Calculated properties

Nb8AsS in P4mm | r²SCAN | total magnetic moment per atom 0.0 μB/atom